Q: What does rSCAN give for Ta4GaB (P4/mcc)?
A: The D(E) averaged from about 0.4 eV below to about 0.4 eV above E_F is 0.456 states/eV per atom.

Task: estimate the PBEsol result for HoSb2O4I (P4/mmm).
Answer: magnetic moment 0.5 μ_B/atom

Task: estimate the HSE06 result for MgGeZnSe3 (P3m1).
Answer: a 3.883 Å, c lattice constant 9.468 Å, density ρ 5.363 g/cm³, average nearest-neighbor distance 2.722 Å, minimum first-shell coordination distance d_min of Mg 2.738 Å and longest Mg–X distance (X = first-shell neighbor) 2.741 Å

Q: What does revPBE0 give for Pb3MgS3Se (R3m)?
A: The theoretical energy band gap is 1.3 eV.

Task: estimate the MACE-MPA-0 (machine-learned potential) result for CrAg3Se4 (chromium silver selenide) (P-43m) (remark: without LO-TO splitting).
Answer: top zone-centre optical mode 275 1/cm

Q: What does DD-PBE0 give for C10H10Cl4N2Pt (C2/m) (at a pressure of 3 GPa)?
A: The theoretical min. direct gap is 2.931 eV.

Task: estimate the HSE06 result for intermetallic Ba2Cu4Sn3Bi (P-4m2).
Answer: D(E) averaged from about 0.2 eV below to about 0.2 eV above E_F 0.391 states/eV per atom

Q: What does PBEsol give for intermetallic Ag5Pt4Ni (Pmmm)?
A: The average volume per atom is 15 Å3/atom.